DFT results

With r2SCAN, we obtain for MnFePdGa (F-43m) a density of states within about 0.2 eV of the Fermi level of 1.272 states/eV per atom, a mean Fermi velocity of 2.325 10⁵ m/s, a spin polarisation near the Fermi level of -70.77 % and a largest spin moment on one atom of 3.672 μB.
Calculations on MoRh3Al2 (P4/mmm) with rSCAN yield a density of states within about 0.2 eV of the Fermi level of 0.358 states/eV per atom.
With r2SCAN, we obtain for AgIn2Au (I4mm) a density of states within about 0.2 eV of the Fermi level of 0.311 states/eV per atom, a mean Fermi velocity of 10.35 10⁵ m/s, a Drude plasma energy (mean over directions) of 7.419 eV, a Drude plasma energy (in the basal plane) of 7.558 eV, a Drude plasma energy (along c) of 7.132 eV and a resistivity times mean free path, ρλ (mean over directions) of 11.13 10⁻¹⁶ Ω m².
Calculations on Mg2TiRh4In (P4/mmm) with HSE06 (remark: doubtful: the average over energy may be far from the value at the Fermi level itself, and can even change the other way) yield a density of states within about 0.2 eV of the Fermi level of 0.179 states/eV per atom.
Calculations on SrLaAg2Ga2 (P-3m1) (+2.4% [11-20] uniaxial strain, lateral dimensions fixed) with MS-B86bl yield a density of states within about 0.2 eV of the Fermi level of 0.876 states/eV per atom, an energy relative to the unstrained cell of 10.02 meV/atom and a uniaxial stress, positive in tension of 2.517 GPa.
Calculations on ZrRh2Pd (P4/mmm) with r2SCAN-L yield a density of states within about 0.2 eV of the Fermi level of 1.032 states/eV per atom and a mean Fermi velocity of 3.463 10⁵ m/s.
Calculations on VRh (Cmmm) with PBEsol+SOC yield a density of states within about 0.2 eV of the Fermi level of 0.786 states/eV per atom and a mean Fermi velocity of 2.635 10⁵ m/s.
Calculations on WNi (P4/mmm) (constrained to the WIr lattice) with r2SCAN yield a density of states within about 0.2 eV of the Fermi level of 0.885 states/eV per atom, a mean Fermi velocity of 3.804 10⁵ m/s, a spin polarisation near the Fermi level of 19.01 % and a largest spin moment on one atom of 0.569 μB.